DFT results

Q: What does r2SCAN+D3(BJ) give for neutral antisite Nb on the Mo sublattice (Nb_Mo) (next to 3 S and 3 Se) in NbMo3S4Se4 (space group Pm) (supercell of 24 atoms)?
A: The average nearest-neighbor outward relaxation at the defect site is 0.035 Å and the maximum displacement of a host atom from its unrelaxed position is 0.077 Å.

Q: What does PBEsol give for a neutral missing S atom (v_S) in galena (PbS) (supercell of 32 atoms)?
A: The average nearest-neighbor outward relaxation at the defect site is -0.065 Å and the maximum displacement of a host atom from its unrelaxed position is 0.065 Å.

Task: estimate the r2SCAN result for a neutral Se-on-Cd antisite (site 1 of 6) in Cd6SSe3Te2 (space group P3m1) (36-atom cell).
Answer: average nearest-neighbor outward relaxation at the defect site 0.028 Å and maximum displacement of a host atom from its unrelaxed position 0.146 Å

Q: What does PBE+D3(BJ) give for neutral antisite Se on the In sublattice (Se_In) (site 5 of 5) in In5Ga3Se5S3 (space group P1) (supercell of 32 atoms)?
A: The average nearest-neighbor outward relaxation at the defect site is 0.140 Å and the maximum displacement of a host atom from its unrelaxed position is 1.189 Å.

Q: What does PBE give for neutral antisite S on the Pb sublattice (S_Pb) (next to 4 S and 2 Se) in Pb5S4Se (space group C2/m) (supercell of 30 atoms)?
A: The average nearest-neighbor outward relaxation at the defect site is 0.043 Å and the maximum displacement of a host atom from its unrelaxed position is 0.304 Å.

Task: estimate the PBEsol result for a neutral Cd-on-Li antisite (next to 8 Li) in Li3Cd (space group Fm-3m) (32-atom cell).
Answer: average nearest-neighbor outward relaxation at the defect site -0.017 Å and maximum displacement of a host atom from its unrelaxed position 0.017 Å

Q: What does LDA give for a neutral missing Cr atom (v_Cr) (8-fold site) in Cr2Te3 (space group R-3) (supercell of 30 atoms)?
A: The average nearest-neighbor outward relaxation at the defect site is -0.006 Å and the maximum displacement of a host atom from its unrelaxed position is 0.073 Å.

Task: estimate the PBEsol result for a neutral Si vacancy in TiPtSi (space group Pnma) (24-atom cell).
Answer: average nearest-neighbor outward relaxation at the defect site -0.081 Å and maximum displacement of a host atom from its unrelaxed position 0.162 Å

Q: What does PBE+D3(BJ) give for a neutral missing Se atom (v_Se) (site 1 of 3) in Nb2SSe3 (space group P3m1) (supercell of 24 atoms)?
A: The average nearest-neighbor outward relaxation at the defect site is 0.180 Å and the maximum displacement of a host atom from its unrelaxed position is 0.368 Å.

Task: estimate the r2SCAN result for a neutral missing O atom (v_O) in cubic perovskite SrSiO3 (supercell of 40 atoms).
Answer: average nearest-neighbor outward relaxation at the defect site 0.041 Å and maximum displacement of a host atom from its unrelaxed position 0.041 Å

Task: estimate the PBEsol result for a neutral missing Ni atom (v_Ni) in hexagonal NiTe (supercell of 32 atoms).
Answer: average nearest-neighbor outward relaxation at the defect site -0.005 Å and maximum displacement of a host atom from its unrelaxed position 0.046 Å

Task: estimate the PBE result for a neutral N vacancy (next to 3 Al and 3 Y) in YInAlN3 (space group P3m1) (24-atom cell).
Answer: average nearest-neighbor outward relaxation at the defect site 0.063 Å and maximum displacement of a host atom from its unrelaxed position 0.118 Å

Task: estimate the PBE result for a neutral missing Ti atom (v_Ti) in TiCuAl4 (space group I-4m2) (supercell of 24 atoms).
Answer: average nearest-neighbor outward relaxation at the defect site -0.012 Å and maximum displacement of a host atom from its unrelaxed position 0.087 Å

Task: estimate the PBEsol result for a neutral Al-on-In antisite (site 2 of 3) in In5AlSb6 (space group Pmm2) (24-atom cell).
Answer: average nearest-neighbor outward relaxation at the defect site -0.118 Å and maximum displacement of a host atom from its unrelaxed position 0.122 Å

Q: What does r2SCAN give for a neutral missing O atom (v_O) (6-fold site) in Rb3CuO2 (space group P21/c) (supercell of 24 atoms)?
A: The average nearest-neighbor outward relaxation at the defect site is -0.058 Å and the maximum displacement of a host atom from its unrelaxed position is 0.196 Å.

Task: estimate the PBE result for a neutral Ge vacancy (site 1 of 4) in Ge2SiN4 (space group Pm) (42-atom cell).
Answer: average nearest-neighbor outward relaxation at the defect site 0.021 Å and maximum displacement of a host atom from its unrelaxed position 0.285 Å

Q: What does PBE give for a neutral Si vacancy (v_Si) in hexagonal diamond Si (supercell of 36 atoms)?
A: The average nearest-neighbor outward relaxation at the defect site is -0.134 Å and the maximum displacement of a host atom from its unrelaxed position is 0.246 Å.

Q: What does PBEsol give for a neutral missing Ga atom (v_Ga) (site 1 of 2) in Ga3AlAs4 (space group Amm2) (supercell of 32 atoms)?
A: The average nearest-neighbor outward relaxation at the defect site is -0.258 Å and the maximum displacement of a host atom from its unrelaxed position is 0.278 Å.

Task: estimate the PBEsol result for a neutral missing Al atom (v_Al) (next to 9 Al and 3 Ga) in GaAl4 (space group P-1) (supercell of 35 atoms).
Answer: average nearest-neighbor outward relaxation at the defect site -0.054 Å and maximum displacement of a host atom from its unrelaxed position 0.116 Å

Q: What does r2SCAN give for a neutral missing N atom (v_N) (site 3 of 5) in In2Ga3N5 (space group Cm) (supercell of 30 atoms)?
A: The average nearest-neighbor outward relaxation at the defect site is -0.102 Å and the maximum displacement of a host atom from its unrelaxed position is 0.167 Å.

Q: What does PBEsol give for a neutral missing Be atom (v_Be) in BeSiP2 (space group R3m) (supercell of 52 atoms)?
A: The average nearest-neighbor outward relaxation at the defect site is -0.119 Å and the maximum displacement of a host atom from its unrelaxed position is 0.122 Å.

Task: estimate the PBEsol result for a neutral Co-on-Sb antisite in half-Heusler ZrCoSb (space group F-43m) (24-atom cell).
Answer: average nearest-neighbor outward relaxation at the defect site -0.048 Å and maximum displacement of a host atom from its unrelaxed position 0.048 Å

Q: What does PBEsol give for a neutral missing Au atom (v_Au) in delafossite AuAlO2 (space group R-3m) (supercell of 28 atoms)?
A: The average nearest-neighbor outward relaxation at the defect site is 0.074 Å and the maximum displacement of a host atom from its unrelaxed position is 0.074 Å.

Task: estimate the PBEsol result for neutral antisite Ga on the S sublattice (Ga_S) in CuGaSSe (space group I212121) (supercell of 32 atoms).
Answer: average nearest-neighbor outward relaxation at the defect site 0.139 Å and maximum displacement of a host atom from its unrelaxed position 0.406 Å